{"compound": "reduced-density amorphous InGaZnO4 (ρ = 5.53 g cm⁻³)", "system": "O atom (bonded to 4 In at 2.06 to 2.42 Å), defect-free quenched configuration #4", "method": "HSE06 on r2SCAN geometries", "remark": "such values missed their lab check; a learned potential made the glass", "¹⁷O NMR quadrupolar coupling parameter C_Q [MHz]": 3.65}
{"compound": "bare Cu(100)", "system": "ordered monolayer of the thiol C12H10S (R-SH → RS* + ½ H2, R = biphenyl-4-yl), 3.94 molecules per nm², 2 per cell", "method": "optB88-vdW on rev-vdW-DF2 geometries", "remark": "not checked against measurements; without the metal adatoms that real thiolates bind", "reaction energy per molecule relative to the uncoated surface and gas-phase molecules (negative = favorable) [eV]": -2.33}
{"compound": "a-SiO2 (4.1 OH/nm²)", "system": "reaction O-H* + Hf(NMe2)4 → O-Hf(NMe2)3* + HNMe2 (Hf(NMe2)4 = tetrakis(dimethylamido)hafnium) at a full inhibitor layer of pivalic acid (bound by tBuCOOH + OH* → C5H9O2* + H2O; 2.8 per nm²), supercell area 1.45 nm², p_gas = 10 Pa", "method": "transition-state theory on optB88-vdW//r2SCAN+rVV10", "remark": "not checked against measurements; an unconfirmed saddle; one patch of a glass that a learned potential made; the slab has a lower form; with estimated vibrations", "log10 of net reaction events per site per second at 150 °C, disregarding competing reactions": -2.1, "log10 of net reaction events per site per second at 250 °C, disregarding competing reactions": -3.2, "log10 of net reaction events per site per second at 350 °C, disregarding competing reactions": -3.9}
{"compound": "a-Al2O3 (7.2 OH/nm²)", "system": "reaction O-[C4H12NSi]* + Hf(NMe2)4 → O-Hf(NMe2)3* + [C4H12NSi]NMe2 (Hf(NMe2)4 = tetrakis(dimethylamido)hafnium) at a full inhibitor layer of bis(dimethylamino)dimethylsilane (bound by SiMe2(NMe2)2 + H* → SiC4H12N* + C2H7N; 1.8 per nm²), supercell area 1.11 nm², p_gas = 10 Pa", "method": "transition-state theory on HSE06-D3(BJ)//r2SCAN+rVV10", "remark": "not checked against measurements; from a constrained structure, not a true saddle; one patch of a glass that a learned potential made; the slab has a lower form; with estimated vibrations", "log10 of net reaction events per site per second at 150 °C, disregarding competing reactions": -26.9, "log10 of net reaction events per site per second at 250 °C, disregarding competing reactions": -23.1, "log10 of net reaction events per site per second at 350 °C, disregarding competing reactions": -20.5}